DFT results

formula; case; method; calculated bandgap [eV]
magnesium iodide; ultrathin sheet, -1.6% in-plane uniaxial strain perpendicular to the shortest lattice vector; GGA-PBE; 3.5